DFT results

crystal & symmetry & system & method & remark & result \\
\hline
cubic cobalt monosilicide (CoSi) & P2$_{1}$3 & isolated 0.62 nm thick (110) slab, 12 layers, Si on both surfaces, cut plane 0.58 Å above the next Co/Si layer, 3.7 F per nm² as an ordered adlayer on the top surface, 300 K, current in the [001] direction & r2SCAN & not checked against measurements; magnetic here, unlike the bulk, perhaps spuriously; functionals differ widely on its moments; very sensitive to the Fermi level & ballistic conductance per width (Fermi level shifted by -0.2 eV) 2.00 G₀/nm; ballistic conductance per width (Fermi level shifted by -0.1 eV) 1.44 G₀/nm; ballistic conductance per width (Fermi level shifted by +0.1 eV) 0.803 G₀/nm; ballistic conductance per width (Fermi level shifted by +0.2 eV) 1.56 G₀/nm \\
AuAl2 & Fm-3m & free-standing 1.73 nm thick (111) film, 15 atomic layers, both faces Al-terminated and cut 0.87 Å above the next Au layer, 300 K, current along [10-1] & RPBE on rescaled r2SCAN geometries & not checked against measurements & ballistic conductance per width 13.8 G₀/nm; ballistic conductance per cross-sectional area 0.608 ×10¹⁵ S/m²; ratio to the bulk's ballistic conductance per area 0.871; ratio to the bulk's conductivity (at the same constant relaxation time) 0.689 \\
Nb3Al & Pm-3n & free-standing 0.64 nm thick (110) film, 7 atomic layers, both faces Nb-terminated and cut 0.92 Å above the next Al layer, 300 K, current along [1-10] & r2SCAN & not checked against measurements & ballistic conductance per width (Fermi level shifted by -0.2 eV) 5.28 G₀/nm; ballistic conductance per width (Fermi level shifted by -0.1 eV) 4.67 G₀/nm; ballistic conductance per width (Fermi level shifted by +0.1 eV) 3.29 G₀/nm; ballistic conductance per width (Fermi level shifted by +0.2 eV) 3.54 G₀/nm \\
ZrSi2 & Cmcm & free-standing 1.91 nm thick (110) film, 32 atomic layers, both faces Si-terminated and cut 0.37 Å above the next Si layer, 300 K, current along [001] & r2SCAN & not checked against measurements & ballistic conductance per width (Fermi level shifted by -0.2 eV) 5.44 G₀/nm; ballistic conductance per width (Fermi level shifted by -0.1 eV) 5.91 G₀/nm; ballistic conductance per width (Fermi level shifted by +0.1 eV) 5.30 G₀/nm; ballistic conductance per width (Fermi level shifted by +0.2 eV) 5.49 G₀/nm \\
cubic osmium monosilicide (OsSi) & Pm-3m & isolated 0.76 nm thick (111) slab, 9 atomic layers thick, Si-terminated top and bottom, current in the [10-1] direction at 300 K & RPBE on rescaled r2SCAN geometries & not checked against measurements & ballistic conductance per width 6.51 G₀/nm; ballistic conductance per cross-sectional area 0.654 ×10¹⁵ S/m²; ratio to the bulk's ballistic conductance per area 1.36; ratio to the bulk's conductivity (at the same constant relaxation time) 0.682 \\
tetragonal niobium arsenide (NbAs) & I4$_{1}$md & isolated 2.95 nm thick (001) slab, 20-atomic-layer asymmetric slab, ordered O adsorption on the Nb-terminated top side at 8.3 × 10¹⁴ atoms/cm², 300 K, conduction along the high-conductance in-plane <100> axis & r2SCAN & not checked against measurements & ballistic conductance per width (Fermi level shifted by -0.2 eV) 9.46 G₀/nm; ballistic conductance per width (Fermi level shifted by -0.1 eV) 7.75 G₀/nm; ballistic conductance per width (Fermi level shifted by +0.1 eV) 6.26 G₀/nm; ballistic conductance per width (Fermi level shifted by +0.2 eV) 7.44 G₀/nm \\
cubic AlSc & Pm-3m & isolated 3.1 nm thick (110) slab, 13-layer slab at 300 K, current in the [001] direction & PBEsol on rescaled r2SCAN geometries & not checked against measurements & ballistic conductance per width (Fermi level shifted by -0.2 eV) 15.0 G₀/nm; ballistic conductance per width (Fermi level shifted by -0.1 eV) 14.7 G₀/nm; ballistic conductance per width (Fermi level shifted by +0.1 eV) 15.5 G₀/nm; ballistic conductance per width (Fermi level shifted by +0.2 eV) 15.8 G₀/nm \\
tetragonal ditantalum silicide (Ta$_{2}$Si) & I4/mcm & isolated 0.41 nm thick (100) slab, 4 atomic layers thick, Si-terminated top and bottom, current in the [001] direction at 300 K & r2SCAN & not checked against measurements & ballistic conductance per width 4.54 G₀/nm; ballistic conductance per cross-sectional area 0.856 ×10¹⁵ S/m²; ratio to the bulk's ballistic conductance per area 1.65; ratio to the bulk's conductivity (at the same constant relaxation time) 1.83 \\
trigonal Al$_{3}$Pd$_{2}$ & P-3m1 & isolated 0.44 nm thick (10-10) slab, 4 atomic layers thick, Al-terminated top and bottom, current in the [0001] direction at 300 K & PBEsol + non-self-consistent spin-orbit coupling on rescaled r2SCAN geometries & not checked against measurements; very sensitive to the Fermi level & ballistic conductance per width 1.21 G₀/nm; ballistic conductance per cross-sectional area 0.214 ×10¹⁵ S/m²; ratio to the bulk's ballistic conductance per area 0.477; ratio to the bulk's conductivity (at the same constant relaxation time) 0.233 \\
TaC & Fm-3m & free-standing 1.34 nm thick (100) film, 6 atomic layers, 300 K, current along [011] & PBEsol + non-self-consistent spin-orbit coupling on rescaled r2SCAN geometries & not checked against measurements & ballistic conductance per width 16.2 G₀/nm; ballistic conductance per cross-sectional area 0.940 ×10¹⁵ S/m²; ratio to the bulk's ballistic conductance per area 0.870; ratio to the bulk's conductivity (at the same constant relaxation time) 0.774 \\
orthorhombic hafnium disilicide (HfSi$_{2}$) & Cmcm & isolated 0.83 nm thick (110) slab, 14-layer slab, Si-terminated on both sides, outermost Si–Si interlayer spacing 0.38 Å before relaxation, transport along [1-10] at 300 K & RPBE on rescaled r2SCAN geometries & not checked against measurements & ballistic conductance per width 2.61 G₀/nm; ballistic conductance per cross-sectional area 0.242 ×10¹⁵ S/m²; ratio to the bulk's ballistic conductance per area 0.968; ratio to the bulk's conductivity (at the same constant relaxation time) 0.608 \\
hexagonal tungsten carbide (WC) & P-6m2 & isolated 3.03 nm thick (10-10) slab, 24 atomic layers thick, inequivalent surfaces, C termination on top, current in the [0001] direction at 300 K & RPBE on rescaled r2SCAN geometries & not checked against measurements; functionals differ widely on its moments & ballistic conductance per width 15.1 G₀/nm; ballistic conductance per cross-sectional area 0.384 ×10¹⁵ S/m²; ratio to the bulk's ballistic conductance per area 1.68; ratio to the bulk's conductivity (at the same constant relaxation time) 1.39; share of the ballistic conductance in the better-conducting spin channel 50 % \\
hexagonal tantalum mononitride (TaN) & P-6m2 & isolated 0.72 nm thick (0001) slab, 5 atomic planes, Ta termination on each side, ordered F adsorption on the top surface at 6.7 atoms nm⁻², [1-100] transport at 300 K & RPBE on rescaled r2SCAN geometries & not checked against measurements; functionals differ widely on its moments & ballistic conductance per width 4.67 G₀/nm; ballistic conductance per cross-sectional area 0.497 ×10¹⁵ S/m²; ratio to the bulk's ballistic conductance per area 12.0; ratio to the bulk's conductivity (at the same constant relaxation time) 10.5; ratio to the clean film's ballistic conductance (along the same crystal direction) 0.573 \\
cubic platinum dialuminide (PtAl$_{2}$) & Fm-3m & isolated 0.79 nm thick (100) slab, 5 atomic layers thick, Al-terminated top and bottom, current in the [011] direction at 300 K & PBEsol on rescaled r2SCAN geometries & not checked against measurements & ballistic conductance per width 7.80 G₀/nm; ballistic conductance per cross-sectional area 0.768 ×10¹⁵ S/m²; ratio to the bulk's ballistic conductance per area 0.864; ratio to the bulk's conductivity (at the same constant relaxation time) 0.797 \\
tetragonal copper dialuminide (CuAl$_{2}$) & I4/mcm & isolated 1.1 nm thick (100) slab, atomic layers: 11, termination: Al on both faces, as-cut spacing to next Al layer: 1.09 Å, adsorbate: ordered O on top face, coverage: 3.5 atoms/nm², temperature: 300 K, transport direction: [001] & PBEsol on rescaled r2SCAN geometries & not checked against measurements; partly reconstructed from the ideal cut & ballistic conductance per width 7.33 G₀/nm; ballistic conductance per cross-sectional area 0.515 ×10¹⁵ S/m²; ratio to the bulk's ballistic conductance per area 0.451; ratio to the bulk's conductivity (at the same constant relaxation time) 0.275; ratio to the clean film's ballistic conductance (along the same crystal direction) 0.509 \\
tetragonal Al$_{3}$Os$_{2}$ & I4/mmm & isolated 2.2 nm thick (110) slab, 10-layer slab at 300 K, current in the [1-1-1] direction & r2SCAN & not checked against measurements & ballistic conductance per width (Fermi level shifted by -0.2 eV) 10.5 G₀/nm; ballistic conductance per width (Fermi level shifted by -0.1 eV) 8.97 G₀/nm; ballistic conductance per width (Fermi level shifted by +0.1 eV) 7.59 G₀/nm; ballistic conductance per width (Fermi level shifted by +0.2 eV) 6.95 G₀/nm \\
tetragonal niobium phosphide (NbP) & I4$_{1}$md & isolated 0.66 nm thick (112) slab, asymmetric slab of 6 atomic layers, ordered O adlayer of 3.4 atoms/nm² on the Nb-terminated top surface, T = 300 K, transport along [11-1] & RPBE on rescaled r2SCAN geometries & not checked against measurements & ballistic conductance per width 2.03 G₀/nm; ballistic conductance per cross-sectional area 0.239 ×10¹⁵ S/m²; ratio to the bulk's ballistic conductance per area 6.47; ratio to the bulk's conductivity (at the same constant relaxation time) 3.52 \\
cubic zirconium mononitride (ZrN) & Fm-3m & isolated 1.78 nm thick (110) slab, 11-layer slab at 300 K, current in the [1-10] direction & r2SCAN & not checked against measurements; magnetic here, unlike the bulk, perhaps spuriously & ballistic conductance per width 19.1 G₀/nm; ballistic conductance per cross-sectional area 0.829 ×10¹⁵ S/m²; ratio to the bulk's ballistic conductance per area 0.735; ratio to the bulk's conductivity (at the same constant relaxation time) 0.500; share of the ballistic conductance in the majority spin channel 50 % \\
cubic AlMo$_{3}$ & Pm-3n & isolated 1.42 nm thick (100) slab, thickness: 11 atomic layers, termination: Al/Mo on each face, T = 300 K, J ∥ more conductive in-plane <100> axis & PBEsol + non-self-consistent spin-orbit coupling on rescaled r2SCAN geometries & not checked against measurements & ballistic conductance per width (Fermi level shifted by -0.2 eV) 9.30 G₀/nm; ballistic conductance per width (Fermi level shifted by -0.1 eV) 9.98 G₀/nm; ballistic conductance per width (Fermi level shifted by +0.1 eV) 10.2 G₀/nm; ballistic conductance per width (Fermi level shifted by +0.2 eV) 11.3 G₀/nm \\
trigonal Al$_{3}$Cu$_{2}$ & P-3m1 & isolated 0.2 nm thick (11-20) slab, 1-atomic-layer slab, [1-100] transport direction, 300 K & r2SCAN & not checked against measurements & ballistic conductance per width 2.53 G₀/nm; ballistic conductance per cross-sectional area 0.959 ×10¹⁵ S/m²; ratio to the bulk's ballistic conductance per area 1.72; ratio to the bulk's conductivity (at the same constant relaxation time) 1.19 \\
orthorhombic Ru$_{2}$Si & Pnma & isolated 0.8 nm thick (010) slab, 4-layer slab at 300 K, current in the [001] direction & r2SCAN & not checked against measurements & ballistic conductance per width 2.74 G₀/nm; ballistic conductance per cross-sectional area 0.265 ×10¹⁵ S/m²; ratio to the bulk's ballistic conductance per area 0.489; ratio to the bulk's conductivity (at the same constant relaxation time) 0.326 \\
cubic metallic rhodium (Rh) & Fm-3m & isolated 1.21 nm thick (110) slab, slab of 9 atomic layers, ordered H adlayer (9.8 atoms/nm²) on the top surface, 300 K, transport along [1-10] & PBEsol on rescaled r2SCAN geometries & not checked against measurements; functionals differ widely on its moments & ballistic conductance per width (Fermi level shifted by -0.2 eV) 24.8 G₀/nm; ballistic conductance per width (Fermi level shifted by -0.1 eV) 24.2 G₀/nm; ballistic conductance per width (Fermi level shifted by +0.1 eV) 24.4 G₀/nm; ballistic conductance per width (Fermi level shifted by +0.2 eV) 27.3 G₀/nm \\
tetragonal Al$_{3}$Ru$_{2}$ & I4/mmm & isolated 0.87 nm thick (110) slab, 4-layer slab at 300 K, current in the [1-10] direction & PBEsol + non-self-consistent spin-orbit coupling on rescaled r2SCAN geometries & not checked against measurements & ballistic conductance per width 5.57 G₀/nm; ballistic conductance per cross-sectional area 0.497 ×10¹⁵ S/m²; ratio to the bulk's ballistic conductance per area 0.973; ratio to the bulk's conductivity (at the same constant relaxation time) 0.642 \\
tetragonal tantalum phosphide (TaP) & I4$_{1}$md & isolated 1.14 nm thick (001) slab, thickness: 8 atomic layers, termination: asymmetric (Ta on top), top-side adsorbate: ordered N at 9 atoms/nm², temperature: 300 K, transport axis: in-plane <100> with the lower conductance & PBEsol on rescaled r2SCAN geometries & not checked against measurements & ballistic conductance per width (Fermi level shifted by -0.2 eV) 7.50 G₀/nm; ballistic conductance per width (Fermi level shifted by -0.1 eV) 6.54 G₀/nm; ballistic conductance per width (Fermi level shifted by +0.1 eV) 3.89 G₀/nm; ballistic conductance per width (Fermi level shifted by +0.2 eV) 3.01 G₀/nm \\
Ag & Fm-3m & free-standing 1.19 nm thick (111) film, 5 atomic layers, with 6.9 N atoms/nm² adsorbed in an ordered layer on the top face, 300 K, current along [10-1] & PBEsol on rescaled r2SCAN geometries & not checked against measurements; functionals differ widely on its moments & ballistic conductance per width (Fermi level shifted by -0.2 eV) 8.49 G₀/nm; ballistic conductance per width (Fermi level shifted by -0.1 eV) 8.50 G₀/nm; ballistic conductance per width (Fermi level shifted by +0.1 eV) 7.83 G₀/nm; ballistic conductance per width (Fermi level shifted by +0.2 eV) 8.35 G₀/nm \\
orthorhombic palladium monosilicide (PdSi) & Pnma & isolated 1.84 nm thick (001) slab, [010] transport at 300 K, 24 atomic layers, two Si-terminated surfaces with an as-cut outer Si–Pd interlayer distance of 0.73 Å & RPBE on rescaled r2SCAN geometries & not checked against measurements & ballistic conductance per width (Fermi level shifted by -0.2 eV) 12.1 G₀/nm; ballistic conductance per width (Fermi level shifted by -0.1 eV) 11.3 G₀/nm; ballistic conductance per width (Fermi level shifted by +0.1 eV) 10.9 G₀/nm; ballistic conductance per width (Fermi level shifted by +0.2 eV) 10.8 G₀/nm \\
IrAl & Pm-3m & free-standing 5.08 nm thick (110) film, 24 atomic layers, 300 K, current along [1-10] & PBEsol on rescaled r2SCAN geometries & not checked against measurements & ballistic conductance per width 17.5 G₀/nm; ballistic conductance per cross-sectional area 0.267 ×10¹⁵ S/m²; ratio to the bulk's ballistic conductance per area 0.832; ratio to the bulk's conductivity (at the same constant relaxation time) 0.641 \\
HfN & Fm-3m & free-standing 2.25 nm thick (100) film, 10 atomic layers, 300 K, current along [001] & PBEsol on rescaled r2SCAN geometries & not checked against measurements & ballistic conductance per width (Fermi level shifted by -0.2 eV) 27.0 G₀/nm; ballistic conductance per width (Fermi level shifted by -0.1 eV) 27.1 G₀/nm; ballistic conductance per width (Fermi level shifted by +0.1 eV) 28.7 G₀/nm; ballistic conductance per width (Fermi level shifted by +0.2 eV) 28.1 G₀/nm \\
WSi2 & I4/mmm & free-standing 1.14 nm thick (110) film, 5 atomic layers, with 5.6 F atoms/nm² adsorbed in an ordered layer on the top face, 300 K, current along [1-10] & PBEsol on rescaled r2SCAN geometries & not checked against measurements; functionals differ widely on its moments & ballistic conductance per width (Fermi level shifted by -0.2 eV) 4.99 G₀/nm; ballistic conductance per width (Fermi level shifted by -0.1 eV) 6.27 G₀/nm; ballistic conductance per width (Fermi level shifted by +0.1 eV) 5.71 G₀/nm; ballistic conductance per width (Fermi level shifted by +0.2 eV) 6.16 G₀/nm \\
cubic gold (Au) & Fm-3m & isolated 1.19 nm thick (111) slab, slab of 5 atomic layers, ordered N adlayer (6.8 atoms/nm²) on the top surface, 300 K, transport along [10-1] & PBEsol + non-self-consistent spin-orbit coupling on rescaled r2SCAN geometries & not checked against measurements & ballistic conductance per width (Fermi level shifted by -0.2 eV) 8.57 G₀/nm; ballistic conductance per width (Fermi level shifted by -0.1 eV) 8.60 G₀/nm; ballistic conductance per width (Fermi level shifted by +0.1 eV) 8.15 G₀/nm; ballistic conductance per width (Fermi level shifted by +0.2 eV) 8.05 G₀/nm \\
tetragonal HfAl$_{3}$ & I4/mmm & isolated 0.23 nm thick (112) slab, D0₂₂ structure, 1 atomic layer, 300 K, current along [1-10] & r2SCAN & not checked against measurements; the relaxation wasn't fully converged; magnetic here, unlike the bulk, perhaps spuriously; functionals differ widely on its moments & ballistic conductance per width 1.66 G₀/nm; ballistic conductance per cross-sectional area 0.546 ×10¹⁵ S/m²; ratio to the bulk's ballistic conductance per area 1.17; ratio to the bulk's conductivity (at the same constant relaxation time) 0.518; share of the ballistic conductance in the majority spin channel 63 % \\
TiSi2 & Cmcm & free-standing 1.78 nm thick (001) film, 10 atomic layers, 300 K, current along [100] & r2SCAN & not checked against measurements & ballistic conductance per width (Fermi level shifted by -0.2 eV) 7.80 G₀/nm; ballistic conductance per width (Fermi level shifted by -0.1 eV) 7.35 G₀/nm; ballistic conductance per width (Fermi level shifted by +0.1 eV) 5.04 G₀/nm; ballistic conductance per width (Fermi level shifted by +0.2 eV) 5.76 G₀/nm \\